Calculated properties

compound; symmetry; case; method; remark; result
Cu3Ga4PS6; R3; -; HSE; -; "calculated least direct gap 2.27 eV; calculated band gap with spin-orbit coupling 2.26 eV"
Gd2VO2Se2; R-3m; (0001) surface; r²SCAN; may be polar; surface energy 1.32 J/m²
Hf3N; P6322; -; r²SCAN; -; energy of formation -1.05 eV per atom
YBi2ScO8; C2; -; r2SCAN+rVV10; -; "density 7.57 g/cm³; energy above competing phases 43 meV/atom; cohesive energy 5.25 eV/atom"
NbLi2O3; #71; -; r2SCAN+rVV10; -; "shear modulus 103 GPa; Young's modulus 253 GPa"
TcMo16Zn6NaO56; #1; -; r²SCAN; the magnetic order is undecided; net moment 0.05 μB per atom
AlPdSc; #62; -; r²SCAN; -; energy of formation -0.89 eV per atom
ScLiTe2; #166; -; r2SCAN+rVV10; -; energy of formation -1.38 eV per atom
Pd2La3CsTe3; #164; -; r2SCAN+rVV10; -; bulk modulus 46 GPa
In4ZnAs4Te; #9; -; r²SCAN; -; volume 28.5 Å³ per atom
NiTa(001); #51; -; r²SCAN; -; work function 5.05 eV
CrB-type YSi; Cmcm; (010) surface; r²SCAN; on (010), next to Si and Y; "barrier to splitting adsorbed H2 in r2SCAN 0.41 eV; barrier to splitting gaseous H2 in r2SCAN 0.24 eV; energy of H2's fragments side by side in r2SCAN -0.30 eV; transition-state energy for splitting H2 in r2SCAN 0.24 eV"
LiMn2(PO4)2·2H2O; #1; -; r2SCAN+U; -; "density 3.01 g/cm³; energy above competing phases 19 meV/atom"
technetium mononitride(310); #221; -; r²SCAN; -; surface energy 1.90 J/m²
LuIn3O6; R3; -; r²SCAN; -; "shear modulus 67 GPa; Young's modulus 179 GPa"
AgMo7Te3Se11; R3; -; r2SCAN+rVV10; -; volume 23.4 Å³ per atom
Cu2ZrP2(105); #139; -; RPBE; -; "adsorption energy of H by RPBE -0.10 eV; adsorption energy of CO by RPBE -0.93 eV; adsorption energy of H less that of CO by RPBE 0.83 eV"
Cr2AlN3; #164; -; r2SCAN+rVV10; -; "density 5.55 g/cm³; energy above competing phases 55 meV/atom; cohesive energy 5.40 eV/atom"
Al2GaP3; #36; -; r2SCAN+rVV10; -; energy of formation -0.64 eV per atom
Al2Nd2CaO7; #139; -; HSE; without spin-orbit coupling; least vertical distance from the electrons' band to the next, near its edge, in HSE06, up to 5 eV 1.57 eV
CuGa2Si4O12; C2; -; r2SCAN+U+rVV10; -; "density 3.81 g/cm³; energy above competing phases 38 meV/atom"
AlGaO3; #148; -; r²SCAN; -; bulk modulus 245 GPa
AlGe8; #12; -; r²SCAN; -; "density 4.93 g/cm³; energy above competing phases 37 meV/atom; cohesive energy 3.81 eV/atom; states at Fermi level 0.03 per eV per atom"
Ni7Ti9Ge8; #6; -; r²SCAN; -; "shear modulus 79 GPa; Young's modulus 203 GPa"